Compound, Symmetry, Method, Calculated band gap [eV]
Al2Ge5O13, P-1, DD-RSH-CAM with spin-orbit coupling, 6.11